DFT results

Within optB88-vdW//r²SCAN+rVV10, the reaction Mo(C6H6)2 → C12H11Mo* + H* (by C-H scission, on the surface's metal atoms) on clean c-TaN(100), distorted (surface cell area 1.54 nm²) (remark: r2SCAN+rVV10 missed its lab check on barriers; a lower, reacted state exists; a structure isn't fully relaxed; its electronic state is in doubt; the ideal slab's distortion is peculiar to this cell; the saddle may be that of another motion) is found to have an activation barrier from the adsorbed state of 1.50 eV.
Within transition-state theory on optB88-vdW//r²SCAN+rVV10, the reaction C6H9* + H2O → BuCCH + OH* at a full inhibitor layer of 1-hexyne (bound by BuCCH → C6H9* + ½ H2; 6.1 per nm²) on clean (111) surface of copper (at a gas pressure of 10 Pa, in a 1.48 nm² simulation cell) (remark: r2SCAN+rVV10 missed its lab check on layers' densities and losses; includes a rearrangement of the surface) is found to have an Arrhenius activation energy Ea with the adsorbed state as initial state, T = 250 °C of 0.77 eV and a log10 k_fwd (k_fwd in s⁻¹, adsorbed reactant) at 250 °C of 3.5.